Calculated properties

1. MoTe2 (0001) (P63/mmc) on NiF2 (100) (P42/mnm): r2SCAN+rVV10 interfacial work of separation 0.30 J/m^2, closest atomic contact across the interface 3.26 Å, interfacial dipole energy -0.43 eV
2. AlN (000-1) covered by Hf: r2SCAN γ_int 0.42 J/m^2
3. Zr3N4 (100) (Pnma) deposited on Er2O2Se (0001) (P-3m1): r2SCAN+rVV10 with HSE06 band edges (remark: 4f levels left out) barrier height for holes going from Zr3N4 to Er2O2Se -0.64 eV, barrier height for electrons going from Er2O2Se to Zr3N4 -1.65 eV
4. Al0.25Ga0.75As/GaAs(001) heterostructure with an interfacial As atom replaced by C, 2D concentration of 1.56×10¹⁴ atoms per cm²: r2SCAN ΔE (substituting for As in bulk GaAs, relative to the main interface site) 0.12 eV, energy with respect to the principal interfacial site when replacing As in the eighth atomic plane of GaAs 0.12 eV, E(As site, 4th atomic layer of GaAs) − E(main interface site) 0.14 eV, site energy when replacing arsenic in the second atomic layer of GaAs, with the main interface site taken as zero 0.15 eV, site energy w.r.t. the main interface site (substituting for As, 1st Al0.25Ga0.75As atomic layer) 0.00 eV, ΔE (substituting for As in bulk Al0.25Ga0.75As, relative to the main interface site) 0.04 eV
5. Si (111) covered by BaSi, with interfacial Be: r2SCAN γ_int 0.58 J/m^2
6. FeNi3 (100) (Pm-3m) on LiCl (100) (Fm-3m): r2SCAN+rVV10 (remark: this method failed a lab check: work of separation) interfacial work of separation 0.72 J/m^2
7. Mg substituting for Ga at the TiN(111)/GaN(10-10) interface, 2D concentration of 3.03×10¹⁴ atoms per cm²: r2SCAN (remark: a lone dopant may differ; an idealized interface; this method failed its lab check on Si and Ge) ΔE (substituting for Ga in bulk GaN, relative to the main interface site) 1.74 eV, energy at the Ga site in the sixth atomic layer of GaN relative to the main interface site 1.56 eV, site energy for Ga-site substitution in the third atomic plane of GaN (referenced to the main interfacial site) 0.98 eV, site energy when replacing gallium in the second atomic layer of GaN, with the main interface site taken as zero 0.49 eV, site energy w.r.t. the main interface site (substituting for Ga, 1st GaN atomic layer) 0.00 eV, site energy when replacing titanium in the second atomic layer of TiN, with the main interface site taken as zero -0.05 eV
8. largely disordered LaW/a-Al2O3, with 2 O/nm² at the interface: r2SCAN (remark: a learned potential made the glass; this method failed its lab check) EWF 3.065 eV
9. Te in place of As at the interface of Al(001) on GaAs(001), ending in As, 1.56×10¹⁴ per cm²: HSE06 (remark: an idealized interface; the same calculation in r2SCAN failed its lab check on Si and Ge) ΔE (substituting for As in bulk GaAs, relative to the main interface site) 1.06 eV, site energy for As-site substitution in the third atomic plane of GaAs (referenced to the main interfacial site) 0.28 eV, site energy w.r.t. the main interface site (substituting for As, 1st GaAs atomic layer) 0.00 eV
10. a-Zn0.6Ti0.4O1.4/Si heterojunction: r2SCAN with hybrid band edges (remark: a learned potential made the glass; this method failed its lab check) barrier height for electrons going from Si to Zn0.6Ti0.4O1.4 0.514 eV, barrier height for holes going from Si to Zn0.6Ti0.4O1.4 3.17 eV
11. BaTiO3 (11-20) (R3m) deposited on Sr2TiO4 (001) (I4/mmm): r2SCAN+rVV10 with HSE06 band edges barrier height for holes going from BaTiO3 to Sr2TiO4 -1.19 eV, barrier height for electrons going from Sr2TiO4 to BaTiO3 -1.06 eV
12. a-SiO1.71N0.19/In2AsP heterojunction: r2SCAN with hybrid band edges (remark: a learned potential made the glass; this method failed its lab check) barrier height for electrons going from In2AsP to SiO1.71N0.19 4.874 eV, barrier height for holes going from In2AsP to SiO1.71N0.19 2.929 eV
13. crystalline W3Hf on amorphous ZrO2 with 2 O/nm² between them: r2SCAN (remark: a learned potential made the glass; this method failed its lab check) EWF 3.870 eV
14. AlAs (110) covered by HfAl3: r2SCAN with HSE06 band edges (remark: this method failed its lab check) electron Schottky barrier 0.88 eV, hole Schottky barrier 1.12 eV
15. Cmmm Nb5B6(010) on F-43m GaN(100): r2SCAN+rVV10 (remark: this method failed a lab check: work of separation) interfacial work of separation 5.57 J/m^2
16. Ga2AsP (100) (P-4m2) [zincblende (110)] on Ga2O3 (100) (C2/m): r2SCAN+rVV10 interfacial work of separation 0.62 J/m^2, closest atomic contact across the interface 2.00 Å, interfacial dipole energy 0.32 eV
17. Ge (001) covered by PtTe: r2SCAN with HSE06 band edges (remark: this method failed its lab check) electron Schottky barrier 0.70 eV, hole Schottky barrier -0.05 eV
18. Sc on AlN(0001): r2SCAN with HSE06 band edges (remark: this method failed its lab check) electron Schottky barrier 3.51 eV, hole Schottky barrier 2.10 eV
19. ThCu2P2 (0001) (P-3m1) on AlP (111)A (F-43m): r2SCAN+rVV10 interfacial work of separation 1.49 J/m^2, closest atomic contact across the interface 2.37 Å, interfacial dipole energy 0.05 eV
20. Ru (0001) coating on B-terminated HfB2 (0001): r2SCAN+rVV10 interfacial work of separation 5.48 J/m^2, work of adhesion Wad (at most 2γ_metal) 5.48 J/m^2, contact angle (CA) 46 deg, interface spacing 1.86 Å
21. SrCaSi (100) (Pnma) deposited on GaN (110) (F-43m): r2SCAN+rVV10 with HSE06 band edges barrier height for holes going from SrCaSi to GaN 1.91 eV, barrier height for electrons going from GaN to SrCaSi -0.26 eV
22. C (0001) (P63/mmc) on InPO4 (112) (Cmcm): r2SCAN+rVV10 (remark: this method failed a lab check: work of separation) interfacial work of separation 0.25 J/m^2
23. MgBe2N2 (0001) (P-3m1) deposited on LaInO3 (110) (Pnma): r2SCAN+rVV10 with HSE06 band edges barrier height for holes going from MgBe2N2 to LaInO3 1.96 eV, barrier height for electrons going from LaInO3 to MgBe2N2 3.04 eV
24. amorphous Y2O3 on monolayer WSe2: r2SCAN (remark: a learned potential made the glass; this method failed its lab check) insulator density 4.997 g/cc, insulator ε∞ 3.810